First-principles data

HfZr$_{6}$In [#38], +1.6% axial strain in the [001] direction by DFT-r2SCAN → lattice parameter a 8.800 angstrom, lattice parameter b 6.431 angstrom, c 19.50 angstrom, calculated density 7.589 g cm⁻³, average nearest-neighbor distance 3.142 angstrom, shortest Zr–neighbor distance in the first coordination shell 3.128 angstrom
C$_{5}$H$_{3}$BrN$_{2}$O$_{2}$ [#1], pressurized to 4 GPa by DSH → calculated E$_{gap}$ 4.23 eV
C$_{14}$H$_{18}$Br$_{2}$At$_{2}$N$_{2}$ [#2], -1.5% axial strain in the [100] direction by DFT-r2SCAN → volume per atom 13.2 Å³/atom
C$_{2}$H$_{12}$Ga$_{2}$N$_{2}$ [#14], pressurized to 2 GPa by PET-OMat-S+D3(BJ) (machine-learned potential) (remark: without LO-TO splitting) → ω$_{max}$(Γ) 3310 cm^-1
Ta2ZnC [R-3m] by DFT-HSE06 → calculated E$_{gap}$ 0.00 eV
IrYF$_{6}$ [#148] by SevenNet-0 (machine-learned potential) → G$_{VRH}$ 10.81 GPa, VRH Young's modulus 26.80 GPa, elastic stiffness coefficient c$_{11}$ 28.46 GPa, elastic stiffness coefficient c$_{12}$ 2.16 GPa, elastic stiffness coefficient c$_{13}$ 17.77 GPa, elastic stiffness coefficient c$_{33}$ 40.63 GPa
La$_{8}$Ga$_{6}$AlTl [#42] by TM → electronic density of states near the Fermi level (within about 0.4 eV) 1.111 states/eV per atom
CoIrAg$_{14}$ [#65] by PBEsol+DMFT → calculated E$_{gap}$ 0.00 eV
LiNbO3-type zinc metatitanate [#161] by PET-OMat-S (machine-learned potential) → G$_{VRH}$ 63.18 GPa, VRH Young's modulus 168.2 GPa, elastic stiffness coefficient c$_{11}$ 287.3 GPa, elastic stiffness coefficient c$_{12}$ 150.8 GPa, elastic stiffness coefficient c$_{13}$ 102.5 GPa, elastic stiffness coefficient c$_{33}$ 231.6 GPa
IrCo$_{2}$ [#164] by MACE-MPA-0 (machine-learned potential) → ΔH$_{f}$ 0.08 eV per atom
TiNiZn$_{5}$ [#123], (001) biaxial strain, ε$_{∥}$ = +2.4%, ε$_{⊥}$ = 0 by SevenNet-l3i5 (machine-learned potential) → strain energy 10.59 meV/atom, average in-plane normal stress (+ tensile, − compressive) 4.374 GPa
Ga$_{4}$Al$_{3}$NSb$_{6}$ [#160] by DFT-r2SCAN → ΔH$_{f}$ -0.09 eV per atom
TaPt$_{2}$Al$_{2}$Ge [#139] by WC → calculated E$_{gap}$ 0.00 eV
ordered Ba$_{0.5}$Ca$_{0.5}$MgBi$_{2}$ [#74] by BEEF-vdW → calculated E$_{gap}$ 0.00 eV
V$_{2}$OH$_{2}$F$_{2}$ [#15], +2.4% [010]/[001] shear strain by DFT-PBEsol → largest local magnetic moment (spin contribution) 1.484 μ_B, strain energy 1.110 meV/atom, shear stress τ 1.387 GPa
BaPb$_{2}$Ag$_{3}$O$_{6}$ [#12] by MACE-MPA-0 (machine-learned potential) → volume per atom 17.0 Å³/atom
CrAl [Fd-3m], +1.5% biaxial strain in the (110) plane by HISS → calculated minimum vertical band gap 2.041 eV, largest local magnetic moment (spin contribution) 3.370 μ_B
GeCl$_{3}$ [#148] by G0W0+BSE → median energy of optical excitations 10.96 eV
Lu$_{2}$PBi [#129] by r2SCAN+SOC → calculated E$_{gap}$ 0.00 eV
RuFe2ZnC [P4/mmm], at 15 GPa by LDA+SOC → electronic density of states near the Fermi level (within about 0.2 eV) 0.933 states/eV per atom, largest local magnetic moment (spin contribution) 1.238 μ_B, maximum magnitude of the site-projected orbital moment 0.035 μ_B
RbBaAs [#189] by DFT (LDA) (remark: doubtful: it includes the strain energy of another functional's geometry) → ΔH$_{f}$ -0.69 eV per atom
Ga$_{2}$AlP$_{3}$ [#8], (010) biaxial strain, ε$_{∥}$ = +2%, ε$_{⊥}$ = 0 by DFT-r2SCAN → average nearest-neighbor distance 2.385 angstrom, shortest Al–neighbor distance in the first coordination shell 2.382 angstrom, d$_{max}$ from Al to its first coordination shell 2.416 angstrom
ZrPd$_{3}$Te$_{2}$Se$_{6}$ [#1] by PET-OMAD-S (machine-learned potential) → G$_{VRH}$ 15.64 GPa, VRH Young's modulus 42.40 GPa, Poisson's ratio (Hill) 0.355, polycrystalline P-wave velocity 3.098 km s⁻¹, polycrystalline transverse sound velocity 1.468 km s⁻¹, Debye temperature from elastic wave velocities 176.2 K
FeAl (iron monoaluminide) [#62] by v2-sregTM → net spin moment 1.00 μB/atom